First-principles data

HSE06 run on monoclinic CaAl2TiN4 (Pc) finished: net magnetic moment μ = 0.00 μ_B/atom
r2SCAN run on MgZr4N6 (P-1) finished: net magnetic moment μ = 0.00 μ_B/atom
r2SCAN run on KGaO2 (Pna21) finished: hydrostatic piezoelectric coefficient d_h = 4.0 pC/N, minimum principal piezoelectric strain coefficient for a field along the polar axis = -9.3 pC/N, highest piezoelectric charge constant in shear = 19.2 pC/N, maximum thickness-shear electromechanical coupling coefficient k² = 6.9 %
HSE06 run on orthorhombic Cs2Cd2ZnSnSb4 (C222) finished: net magnetic moment μ = 0.00 μ_B/atom
DD-r²SCANH with spin-orbit coupling run on orthorhombic lutetium hydride oxide (Pnma) finished: calculated electronic band gap = 4.66 eV
r2SCAN run on Dy2GeSe (C2/c) (remark: 4f levels left out) finished: calculated electronic band gap = 0.00 eV
PBEsol run on orthorhombic ReRhSi3 (Pbcn) finished: ρ_calc = 8.86 g/cm3, ΔE vs. competing phases = 30 meV atom⁻¹
r2SCAN run on tetragonal TiTa2W2N3 (I4/mmm) finished: bulk modulus B_0 = 331 GPa
r²SCAN+rVV10 run on orthorhombic CsAl(CN2)2 (Pnma) finished: ρ_calc = 2.91 g/cm3, E_coh = 5.52 eV atom⁻¹
HSE06 run on tetragonal rutile tin(IV) oxide, temperature: 300 finished: HSE06 BTE lattice thermal conductivity κ_L in the best-conducting direction at 300 K = 61.30 W/mK, direction-averaged LTC in the isotopically pure limit at 300 K (phonon BTE at the HSE06 level) = 49.55 W/mK, 4ph share of the total scattering rate of heat-carrying phonons at 300 K (HSE06 phonon BTE) = 3.3 %, Λ at κ_cum/κ_L = 0.5 (HSE06 phonon BTE, 300 K) = 83.8 nm, lattice thermal conductivity along the a axis at 300 K from the Boltzmann transport equation with HSE06 = 39.73 W/mK, κ_L along b at 300 K (BTE, HSE06) = 39.73 W/mK; vs lab value: thermal conductivity = 55 W/(m K) (rutile, in the basal plane)
Meep, on r²SCAN with the gap of HSE06 run on orthorhombic Zn2BeTe3 (Cmc21) finished: metalens zone efficiency at 633 nm = 79 %
r2SCAN run on tetragonal CsHgZnF6 (P42/mmc) finished: majority-minus-minority spin polarisation of the current = 0.00 %, minimum plasma frequency over all directions = 2.51 eV, highest Drude plasma frequency along any direction = 2.65 eV, ρλ product = 27.1 10⁻¹⁶ Ω m², best-axis ρλ product = 26.5 10⁻¹⁶ Ω m², ρλ along the worst axis = 28.5 10⁻¹⁶ Ω m²
r2SCAN run on trigonal Ba8PtHf7O24 (P-3m1) finished: calculated smallest direct gap = 3.09 eV, bandgap calculated with spin–orbit coupling (SOC) = 3.01 eV
Ziman's formula (on r²SCAN's electron-phonon coupling, with PBEsol's spin-orbit correction) run on tetragonal ScSbTe (P4/nmm), spin-orbit: if heavy finished: r2SCAN phonon-limited temperature coefficient of resistivity α at 300 K with any correction for spin-orbit coupling = 0.354 % per K
r²SCAN+U+rVV10 run on orthorhombic TaVO5 (Pnma) finished: formation energy per atom = -2.73 eV atom⁻¹
SCAN run on Zr3Nb3O3N7 (Cm) finished: net magnetic moment μ = 0.00 μ_B/atom